crystal, space group, system, method, remark, result
ScZnAsS, R3m, -, HSE06+D3, -, calculated electronic band gap 0.38 eV
Ca2Ta3N6, C2/m, -, r²SCAN, -, bulk elastic modulus 182 GPa
(10-12) trigonal Gd2YO3BrF2 surface, P-3m1, -, r2SCAN+rVV10, perhaps lowered by a distortion, surface energy per unit area 0.69 J/m^2
hexagonal KInSe, P6_3mc, -, r2SCAN+rVV10, -, formation energy -0.85 eV per atom
orthorhombic Y2In12Sn10PTe23, Imm2, -, r2SCAN+rVV10, -, formation energy -0.44 eV per atom
triclinic LiNd3CuHf(SO4)4(TeO3)4, P1, -, r2SCAN+U, -, shear elastic modulus 24 GPa; E-modulus 61 GPa
Na2DyReO6, P21/c, -, r²SCAN, -, shear elastic modulus 65 GPa; E-modulus 159 GPa
orthorhombic Er3Pt, Pnma, -, r²SCAN, 4f moments left out; the magnetic order is undecided, maximum on-site magnetic moment 0.04 μ_B; spontaneous magnetization 0.05 T; magnitude of the spin polarization at the Fermi level 17 %; energy by which FM order is favored over the best competing order 4 meV per magnetic atom
Heusler Rh2MnGe, Fm-3m, -, r²SCAN, -, bulk elastic modulus 209 GPa
tetragonal Hf2Te, P4/nmm, -, r2SCAN+rVV10, -, density 10.99 g/cm3; signed distance to the hull of all other phases (positive above) 15 meV per atom; cohesive energy per atom 5.87 eV per atom; DOS at EF 0.58 per eV per atom
tetragonal CeMnSi, P4/nmm, -, r²SCAN, -, formation energy -0.59 eV per atom
Co12Ni12IrAu8, P-3, (0001) surface, r²SCAN, "on the IrAu2 side of (0001), next to Ir", r2SCAN dissociative adsorption energy of CH4 (adjacent fragments) -0.09 eV
rhombohedral CsY2Au7, R-3m, -, r²SCAN, -, cell volume per atom 27.9 A^3/atom
cubic Zn2Mn3O8, P4_332, -, HSE, the magnetic order is undecided, magnetization M 0.00 μB per atom
trigonal KAc2SbTe2, P-3m1, -, HSE, -, calculated electronic band gap 1.34 eV
orthorhombic GeIrO4, Cmmm, -, r²SCAN, the magnetic order is undecided, maximum on-site magnetic moment 0.36 μ_B; spontaneous magnetization 0.00 T; magnitude of the spin polarization at the Fermi level 0.00 %; energy by which FM order is favored over the best competing order -4 meV per magnetic atom